Computed values

Task: estimate the DFT (r2SCAN) result for cleavage fracture on a (111) plane decorated with Si_Cu substitutional defects in Cu [Fm-3m, no. 225] (4.52 Si atoms/nm² (1 per 4 primitive surface cells), charge-neutral supercell, cleaved between atomic layers 2.06 Å apart) (remark: not checked against measurements).
Answer: relaxed W_sep (total for the two surfaces) 2.79 J/m²

Task: estimate the RPBE on rescaled PBEsol geometries result for cleavage on the (100) plane of Co [Fm-3m] (cut between atomic planes 1.73 Å apart) (remark: not checked against measurements).
Answer: relaxed work of separation W_sep in the 1×1 surface cell (both surfaces combined) 4.44 J/m², unrelaxed work of separation (both surfaces combined) 4.50 J/m² and maximum traction under rigid separation (estimated at the PBEsol peak-traction opening) 30.6 GPa